Computed values

compound & space group & case & theory & remark & result \\
\hline
Mg$_{2}$CdBN$_{3}$ & #194 & - & DFT-PBEsol & - & elastic constant C44 17.39 GPa; Poisson's ratio (Hill average) 0.385; longitudinal speed of sound in a polycrystal 6.120 km/s; transverse speed of sound in a polycrystal 2.645 km/s; elastic Debye temperature 372.3 K \\
Sc$_{2}$OsPd & #123 & - & PET-OMat-S (machine-learned potential) & - & elastic constant C44 54.63 GPa; Poisson's ratio (Hill average) 0.302; longitudinal speed of sound in a polycrystal 4.707 km/s; transverse speed of sound in a polycrystal 2.507 km/s; elastic Debye temperature 321.7 K \\
Ir$_{7}$Pd$_{2}$ & #189 & same cell size and shape as Ni$_{7}$Pd$_{2}$ & PET-OMat-S (machine-learned potential) & - & elastic constant C44 152.0 GPa; Poisson's ratio (Hill average) 0.373; longitudinal speed of sound in a polycrystal 6.600 km/s; transverse speed of sound in a polycrystal 2.968 km/s; elastic Debye temperature 434.4 K \\
InGa$_{4}$P$_{3}$Bi$_{2}$ & #160 & - & MACE-MPA-0 (machine-learned potential) & - & elastic constant C44 18.55 GPa; Poisson's ratio (Hill average) 0.337; longitudinal speed of sound in a polycrystal 3.773 km/s; transverse speed of sound in a polycrystal 1.873 km/s; elastic Debye temperature 209.9 K \\
ordered MgW$_{0.5}$Mo$_{0.5}$ & #99 & - & MACE-MPA-0 (machine-learned potential) & - & elastic constant C44 33.03 GPa; Poisson's ratio (Hill average) 0.310; longitudinal speed of sound in a polycrystal 4.541 km/s; transverse speed of sound in a polycrystal 2.383 km/s; elastic Debye temperature 302.4 K \\
Nb$_{5}$IrGa$_{2}$ & #139 & - & MACE-MPA-0 (machine-learned potential) & - & elastic constant C44 60.77 GPa; Poisson's ratio (Hill average) 0.396; longitudinal speed of sound in a polycrystal 4.720 km/s; transverse speed of sound in a polycrystal 1.962 km/s; elastic Debye temperature 257.1 K \\
Ni$_{7}$Pd$_{2}$ & #189 & - & PET-OMat-S (machine-learned potential) & - & elastic constant C44 14.29 GPa; Poisson's ratio (Hill average) 0.421; longitudinal speed of sound in a polycrystal 4.843 km/s; transverse speed of sound in a polycrystal 1.791 km/s; elastic Debye temperature 263.9 K \\
Mn$_{6}$In$_{2}$N & #123 & - & PET-OMat-S (machine-learned potential) & - & elastic constant C44 60.72 GPa; Poisson's ratio (Hill average) 0.131; longitudinal speed of sound in a polycrystal 3.700 km/s; transverse speed of sound in a polycrystal 2.410 km/s; elastic Debye temperature 329.5 K \\
Sc2Rh4ZnSn & R-3m & - & PET-OMat-S (machine-learned potential) & - & elastic constant C44 62.66 GPa; Poisson's ratio (Hill average) 0.300; longitudinal speed of sound in a polycrystal 5.234 km/s; transverse speed of sound in a polycrystal 2.795 km/s; elastic Debye temperature 369.2 K \\
LuZr$_{8}$ & #191 & - & MACE-MPA-0 (machine-learned potential) & - & elastic constant C44 33.99 GPa; Poisson's ratio (Hill average) 0.305; longitudinal speed of sound in a polycrystal 4.563 km/s; transverse speed of sound in a polycrystal 2.416 km/s; elastic Debye temperature 280.4 K \\
CrPd$_{2}$Ag & #123 & - & PET-OMat-S (machine-learned potential) & - & elastic constant C44 89.06 GPa; Poisson's ratio (Hill average) 0.305; longitudinal speed of sound in a polycrystal 4.495 km/s; transverse speed of sound in a polycrystal 2.381 km/s; elastic Debye temperature 316.9 K \\
Y3O2 & R-3m & - & MACE-MPA-0 (machine-learned potential) & - & elastic constant C44 48.02 GPa; Poisson's ratio (Hill average) 0.256; longitudinal speed of sound in a polycrystal 5.267 km/s; transverse speed of sound in a polycrystal 3.015 km/s; elastic Debye temperature 381.1 K \\
AgNi$_{2}$IO$_{6}$ & #146 & - & PET-OMat-S (machine-learned potential) & not the ground state & elastic constant C44 24.95 GPa; Poisson's ratio (Hill average) 0.359; longitudinal speed of sound in a polycrystal 5.209 km/s; transverse speed of sound in a polycrystal 2.442 km/s; elastic Debye temperature 357.9 K \\
Ba$_{4}$CuAuSb$_{2}$ & #123 & - & PET-OMat-S (machine-learned potential) & - & elastic constant C44 11.59 GPa; Poisson's ratio (Hill average) 0.286; longitudinal speed of sound in a polycrystal 2.818 km/s; transverse speed of sound in a polycrystal 1.542 km/s; elastic Debye temperature 155.2 K \\
YCu2GeP & I4mm & - & MACE-MPA-0 (machine-learned potential) & - & elastic constant C44 45.58 GPa; Poisson's ratio (Hill average) 0.299; longitudinal speed of sound in a polycrystal 4.879 km/s; transverse speed of sound in a polycrystal 2.611 km/s; elastic Debye temperature 343.5 K \\
Y$_{3}$PtCd$_{2}$ & #164 & - & SevenNet-0 (machine-learned potential) & - & elastic constant C44 13.41 GPa; Poisson's ratio (Hill average) 0.426; longitudinal speed of sound in a polycrystal 3.423 km/s; transverse speed of sound in a polycrystal 1.226 km/s; elastic Debye temperature 142.8 K \\
Bi$_{2}$RuAlO$_{6}$ & #148 & - & MACE-MPA-0 (machine-learned potential) & - & elastic constant C44 48.12 GPa; Poisson's ratio (Hill average) 0.318; longitudinal speed of sound in a polycrystal 4.461 km/s; transverse speed of sound in a polycrystal 2.304 km/s; elastic Debye temperature 334.9 K \\
Nb$_{8}$CuNi$_{3}$Ga$_{12}$ & #166 & - & PET-OMat-S (machine-learned potential) & - & elastic constant C44 97.06 GPa; Poisson's ratio (Hill average) 0.245; longitudinal speed of sound in a polycrystal 5.790 km/s; transverse speed of sound in a polycrystal 3.364 km/s; elastic Debye temperature 450.6 K \\
Pt$_{3}$PdIn$_{2}$ & #123 & - & PET-MAD-S 1.6 (machine-learned potential) & doubtful: the cell is unstable against strain in DFT & elastic constant C44 58.58 GPa; Poisson's ratio (Hill average) 0.378 \\
Pd$_{3}$Al & #139 & - & PET-OMAD-S (machine-learned potential) & - & elastic constant C44 84.55 GPa; Poisson's ratio (Hill average) 0.382 \\
Mn4Se3S & P-43m & - & DFT-PBEsol & not the ground state & elastic constant C44 18.81 GPa; largest spin moment on one atom 4.245 μB; Poisson's ratio (Hill average) 0.339; longitudinal speed of sound in a polycrystal 3.553 km/s; transverse speed of sound in a polycrystal 1.755 km/s; elastic Debye temperature 204.9 K \\
Al$_{2}$SnN & #194 & - & PET-MAD-S 1.6 (machine-learned potential) & doubtful: it relaxed to a cell whose proportions differ from the given one's by over 8% & elastic constant C44 24.65 GPa; Poisson's ratio (Hill average) 0.351; longitudinal speed of sound in a polycrystal 5.253 km/s; transverse speed of sound in a polycrystal 2.514 km/s; elastic Debye temperature 344.6 K \\
Ti5NbAl2C4 & P3m1 & - & PET-OMAD-S (machine-learned potential) & - & elastic constant C44 119.8 GPa; Poisson's ratio (Hill average) 0.203; longitudinal speed of sound in a polycrystal 8.023 km/s; transverse speed of sound in a polycrystal 4.896 km/s; elastic Debye temperature 692.9 K \\
Cd$_{3}$Zn$_{3}$S$_{2}$Te$_{4}$ & #156 & - & PET-OMat-S (machine-learned potential) & - & elastic constant C44 15.82 GPa; Poisson's ratio (Hill average) 0.324; longitudinal speed of sound in a polycrystal 3.536 km/s; transverse speed of sound in a polycrystal 1.803 km/s; elastic Debye temperature 194.6 K \\
CuHg$_{2}$AlSe$_{4}$ & #121 & - & PET-OMat-S (machine-learned potential) & - & elastic constant C44 27.51 GPa; Poisson's ratio (Hill average) 0.331; longitudinal speed of sound in a polycrystal 3.453 km/s; transverse speed of sound in a polycrystal 1.735 km/s; elastic Debye temperature 195.1 K \\
Mn$_{3}$GeTe$_{4}$ & #121 & - & PET-OMat-S (machine-learned potential) & not the ground state & elastic constant C44 10.94 GPa; Poisson's ratio (Hill average) 0.321; longitudinal speed of sound in a polycrystal 2.917 km/s; transverse speed of sound in a polycrystal 1.496 km/s; elastic Debye temperature 155.7 K \\
LaSr$_{3}$Pd & #107 & - & PET-MAD-S 1.6 (machine-learned potential) & - & elastic constant C44 10.33 GPa; Poisson's ratio (Hill average) 0.265; longitudinal speed of sound in a polycrystal 2.889 km/s; transverse speed of sound in a polycrystal 1.633 km/s; elastic Debye temperature 153.9 K \\
Sn$_{4}$CdTe$_{5}$ & #79 & - & PET-OMAD-S (machine-learned potential) & - & elastic constant C44 10.38 GPa; Poisson's ratio (Hill average) 0.294; longitudinal speed of sound in a polycrystal 3.205 km/s; transverse speed of sound in a polycrystal 1.730 km/s; elastic Debye temperature 184.8 K \\
Hf$_{3}$IrAu$_{2}$Al$_{3}$ & #189 & - & PET-OMat-S (machine-learned potential) & - & elastic constant C44 85.35 GPa; Poisson's ratio (Hill average) 0.303; longitudinal speed of sound in a polycrystal 4.284 km/s; transverse speed of sound in a polycrystal 2.275 km/s; elastic Debye temperature 288.8 K \\
Cd2Mn2SeTe3 & P3m1 & - & MACE-MPA-0 (machine-learned potential) & - & elastic constant C44 10.29 GPa; Poisson's ratio (Hill average) 0.350; longitudinal speed of sound in a polycrystal 3.316 km/s; transverse speed of sound in a polycrystal 1.591 km/s; elastic Debye temperature 165.6 K \\
Hf$_{4}$CuAu$_{3}$Ge$_{8}$ & #121 & - & PET-OMat-S (machine-learned potential) & - & elastic constant C44 57.59 GPa; Poisson's ratio (Hill average) 0.308; longitudinal speed of sound in a polycrystal 3.914 km/s; transverse speed of sound in a polycrystal 2.060 km/s; elastic Debye temperature 262.9 K \\
KUF$_{6}$ & #148 & - & DFT-r2SCAN & doubtful & elastic constant C44 5.57 GPa; Poisson's ratio (Hill average) 0.267; longitudinal speed of sound in a polycrystal 2.502 km/s; transverse speed of sound in a polycrystal 1.412 km/s; elastic Debye temperature 185.7 K \\